formula, symmetry, system, method, atomic volume [Å3/atom]
AgNiCu2Al4, Pmmm, -, PET-OMat-S (machine-learned potential), 13.8
PbGe₇, Pmm2, -, GFN1-xTB (tight binding), 26.1
ReMo₃S₅Se₃, Cm, "(100) biaxial strain, ε = +1.2%", PBE+D3(BJ), 18.3
LuAgS₂, R3̄m, -, vdW-DF, 22.2
bismuth arsenide, R3m, -, DFT-PBE, 29.1
Nb4AsP3, C2, -, DFT-PBE, 16.4
hafnium ditelluride, P3̄m1, "ε_[0001] = +2.4%, uniaxial", PBE+D3(BJ), 29.1
CuCo₂, I4/mcm, -, PET-OMat-S (machine-learned potential), 11.8